1. Hf₂Co₃Ge (hafnium cobalt germanide), (101̄0) slab, about 9 Å thick (on the ordered crystal's own axes), with Ni for the outermost Co: HISS work function 4.1 eV
2. tetragonal intermetallic BaPt₂Zn₂ (100) (I4/mmm), 8.6 Å film: PBEsol work function 3.5 eV
3. orthorhombic Sc₂ZrO (scandium zirconium oxide) (Cmmm), (100) face, 4.8 Å film: HSE06 work function 3.4 eV
4. monoclinic intermetallic NiAgZn₄ (100) (C2/m), 8.6 Å film: r2SCAN work function 3.7 eV
5. tetragonal intermetallic MgScHfFe (110) (P4mm), 10.8 Å film: HSE12+SOC work function 3.7 eV
6. hexagonal intermetallic Pd₃Au₃Ga₂ (101̄0) (P6̄2m), 18.3 Å film: PBEsol work function 4.9 eV
7. orthorhombic Cs₂Pt₂NiSe₄ (cesium platinum nickel selenide) (Fmmm), (110) face, 11.3 Å film: HLE16 work function 4.7 eV
8. tetragonal Ti₆CN₂ (001) (P4₂/mnm), 13.7 Å film: r2SCAN+D3(BJ)-ATM work function 3.0 eV
9. monoclinic intermetallic ZnGa₄Al₅ (110) (P2/m), 8.1 Å film: LDA work function 4.4 eV
10. tetragonal intermetallic Ti₂NiZn₅ (100) (I4/mmm), 9.6 Å film: LDA (remark: doubtful) work function 4.3 eV
11. Y2CS (P63/mmc), (11-20) surface, 9.2 Å film: PBEsol (remark: doubtful) work function 3.2 eV
12. Sc2In2S (R-3m), (11-20) surface, 5.2 Å film: PBEsol work function 3.6 eV
13. tetragonal SrLaNiO₄ (strontium lanthanum nickel oxide) (I4mm), (100) face, 5.7 Å film: PBEsol (remark: doubtful) work function 3.9 eV
14. tetragonal intermetallic Nb₅Ru (110) (P4/mmm), 6.8 Å film: HSE06 work function 4.5 eV
15. tetragonal intermetallic MgPd₈ (100) (I4/mmm), 8.3 Å film: HSE06 work function 4.5 eV
16. hexagonal Y₃PdZn₃Si₂ (yttrium palladium zinc silicide) (P6̄2m), (101̄0) face, 5.9 Å film: r2SCAN+SOC work function 3.1 eV